Simulation summary

crystal & space group & system & method & remark & formation energy [eV] \\
\hline
ordered W0.25Mo0.75Te2 & Pmm2, no. 25 & neutral Va_Mo (site 2 of 3), relative to the pure elements, supercell of 24 atoms & SevenNet-l3i5 (machine-learned potential) & doubtful: it includes the strain energy of another functional's geometry & 1.8 \\
TiMo2Si6 & C222, no. 21 & neutral B_i, relative to the pure elements, supercell of 36 atoms & GGA-PBEsol & doubtful: it includes the strain energy of another functional's geometry & 1.5 \\